Calculated properties

Within r²SCAN + spin-orbit coupling, holes in Sr2SnS3 [Immm] is found to have a Seebeck coefficient S at T = 300 K and doping concentration 1e+18 cm⁻³ of 626 μV/K, a Seebeck coefficient S at T = 300 K and doping concentration 1e+19 cm⁻³ of 428 μV/K, a Seebeck coefficient S at T = 300 K and doping concentration 1e+20 cm⁻³ of 233 μV/K and a Seebeck coefficient S at T = 300 K and doping concentration 1e+21 cm⁻³ of 58 μV/K. La3UO6Cl3 [P6_3/m, #176] (at 300 K) was studied in r2SCAN, where its median mean free path of heat carriers equals 15 nm, its κ-weighted median phonon speed equals 2.2 km/s and its median τph (heat carriers) equals 6.4 ps. Cs2IrTe3O12 [C2/m, #12] (at 300 K) was studied in r2SCAN, where its median mean free path of heat carriers equals 45 nm, its κ-weighted median phonon speed equals 2.9 km/s and its median τph (heat carriers) equals 18 ps. Ag2HgSnTe2Se2 [C2, #5] was studied in r²SCAN+rVV10, where its formation energy equals -0.20 eV/atom. Within HSE06 + spin-orbit coupling, electron carriers in In3AsS3 [Cm, #8] is found to have a Seebeck coefficient S at T = 900 K and doping concentration 1e+18 cm⁻³ of -406 μV/K, a Seebeck coefficient S at T = 900 K and doping concentration 1e+19 cm⁻³ of -218 μV/K and a Seebeck coefficient S at T = 900 K and doping concentration 1e+20 cm⁻³ of -80 μV/K. ZnAl4As4Se [R3m, #160] (at 600 K) was studied in r2SCAN, where its κph equals 10 W/mK, its monoisotopic lattice thermal conductivity equals 10 W/mK, its phonon thermal conductivity for a grain size of 100 nm equals 6.1 W/mK, its lattice thermal diffusivity equals 5.9 mm²/s, its CV/V equals 1.76 MJ/(m³ K) and its specific-heat-weighted anharmonic phonon linewidth in percent of frequency equals 1.3. Within r²SCAN+rVV10, Ge5F12 [P2_1/c, #14] is found to have a lattice vibrational free energy at 50 K of 47 meV atom⁻¹, a lattice vibrational free energy at 100 K of 44 meV atom⁻¹, a lattice vibrational free energy at 200 K of 28 meV atom⁻¹, a lattice vibrational free energy at 298 K of 3 meV atom⁻¹, a lattice vibrational free energy at 600 K of -112 meV atom⁻¹ and a lattice vibrational free energy at 1000 K of -323 meV atom⁻¹. BaPdO3 [P63mc] was studied in r²SCAN + spin-orbit coupling, where its intrinsic Seebeck coefficient along the a axis at 900 K equals -484 μV/K and its intrinsic Seebeck coefficient along the c axis at 900 K equals 444 μV/K. MnAl2Te4 [I-4, #82] (at 300 K) was studied in r²SCAN+rVV10, where its κph equals 4.6 W/mK, its monoisotopic lattice thermal conductivity equals 4.7 W/mK, its phonon thermal conductivity for a grain size of 100 nm equals 2.6 W/mK, its lattice thermal diffusivity equals 3.8 mm²/s, its CV/V equals 1.23 MJ/(m³ K) and its specific-heat-weighted anharmonic phonon linewidth in percent of frequency equals 0.83. Within r²SCAN and r²SCAN+rVV10, CuGaSnSe4 [I-4, #82] is found to have a highest polar longitudinal optical phonon frequency of 258 1/cm. Within r²SCAN+rVV10, AuAlSe2 [Ibam, #72] is found to have a centroid of the Au-projected phonon DOS of 72 1/cm, a centroid of the Al-projected phonon DOS of 306 1/cm and a centroid of the Se-projected phonon DOS of 159 1/cm. 2H-WS2 (at 600 K) was studied in r²SCAN+rVV10, where its median group velocity vg of the heat carriers in the direction of maximum thermal conductivity equals 2.5 km/s and its median τ of heat-carrying phonons along the κ_max direction equals 30 ps. La2ThS5 [Pnma, #62] was studied in r2SCAN, where its calculated electronic band gap equals 1.80 eV. Within HSE06, Cs2B12H12 [Fm-3] is found to have a high-frequency dielectric constant of 2.41, an index of refraction (n) of 1.55, a birefringence of 0.000, a normal-incidence reflectance below the band gap of 0.047 and an αel of 27.4 Å³ per formula unit. The XPS Ti 2p signal of NiTiTe2 [Pmna, #53] (reference: titanium, in space group 194) was studied in r2SCAN, where its Fermi-referenced EB equals 454.39 eV, its binding energy shift ΔEB equals 0.59 eV, its initial-state contribution to the binding energy shift equals 0.65 eV and its screening contribution to ΔEB equals -0.06 eV. Within r²SCAN + spin-orbit coupling, SrCa2Te3 [P-3m1, #164] is found to have an intrinsic Seebeck coefficient along the a axis at 900 K of -253 μV/K and an intrinsic Seebeck coefficient along the c axis at 900 K of -270 μV/K. Within r2SCAN, Li4SrBi2 [R-3m, #166] is found to have a root mean square atomic displacement (Li, ∥ c, 298 K) of 0.185 Å, an rms displacement of Li perpendicular to c at 298 K of 0.143 Å, a root mean square atomic displacement (Sr, ∥ c, 298 K) of 0.105 Å, an rms displacement of Sr perpendicular to c at 298 K of 0.124 Å, a root mean square atomic displacement (Bi, ∥ c, 298 K) of 0.115 Å and an rms displacement of Bi perpendicular to c at 298 K of 0.101 Å. Within r²SCAN+rVV10, Ga4SnSb2Se [I-42m] (at 600 K) is found to have a third-order force as a percentage of the second-order force for classical thermal displacements of 26, a % of heat-carrying phonon scattering from 4ph processes of 22 and a coherence contribution to lattice thermal conductivity in percent of 3. K2Mg3Cl8 [C2/m] was studied in r²SCAN+rVV10, where its RMS atomic displacement (K, a axis, 298 K) equals 0.138 Å, its rms displacement of K along the b axis at 298 K equals 0.170 Å, its root mean square atomic displacement (K, ∥ c, 298 K) equals 0.162 Å, its RMS atomic displacement (Mg, a axis, 298 K) equals 0.141 Å, its rms displacement of Mg along the b axis at 298 K equals 0.127 Å and its root mean square atomic displacement (Mg, ∥ c, 298 K) equals 0.124 Å. Within r2SCAN, Lu3Ni6Si2 [Im-3m] is found to have an average second-order on-site IFC of Lu atoms of 131 N/m, an average second-order on-site IFC of Ni atoms of 135 N/m and an average second-order on-site IFC of Si atoms of 156 N/m. Within r2SCAN, Sr3Ga3Ge2NbO14 [P321, #150] is found to have a Ge–O nearest-neighbor distance of 1.71 Å, a Ga–O nearest-neighbor distance of 1.83 Å, a Nb–O nearest-neighbor distance of 1.99 Å and a Sr–O nearest-neighbor distance of 2.51 Å. Rb2BeF4 [Pnma] was studied in r2SCAN, where its centroid of the Rb-projected phonon DOS equals 85 1/cm, its centroid of the Be-projected phonon DOS equals 724 1/cm and its centroid of the F-projected phonon DOS equals 266 1/cm. Ge2V2O7 [C2/c] was studied in r²SCAN+U, where its average second-order on-site IFC of Ge atoms equals 569 N/m, its average second-order on-site IFC of V atoms equals 375 N/m and its average second-order on-site IFC of O atoms equals 277 N/m. Cu3Nb2O8 [P-1] was studied in r²SCAN and HSE06, where its highest polar longitudinal optical phonon frequency equals 911 1/cm.